Calculated properties

Si (Cmmm); AM05; density of states within about 0.4 eV of the Fermi level 0.364 states/eV per atom
CuAgBr6 (P312); DFT (r2SCAN) (remark: without LO-TO splitting); highest zone-center phonon 178 cm-1
ZrBaS3 (Pm-3m); DFT (PBEsol); lowest optical phonon at the zone centre (negative if imaginary) -49.94 cm⁻¹; birefringence (extraordinary less ordinary index) 0.000
Al2GaYN4 (Pmm2), +3.6% strain along the [010] axis, no transverse cell relaxation; DFT (r2SCAN); calculated band gap 2.4 eV
MgTlInZnF6 (F-43m); PET-MAD-S 1.6 (machine-learned potential); bulk modulus 80 GPa
wolframite-type ScNbO4 (P2/c); DFT (PBEsol); lowest optical phonon at the zone centre (negative if imaginary) 136.5 cm⁻¹; mean electronic relative permittivity 5.471; long-wavelength refractive index (mean over directions) 2.339
HfTa2O4 (I41/amd); r²SCAN+D3(BJ); volume 11 Å³/atom
Al2Se5 (I4/m); AM05; static dielectric constant 20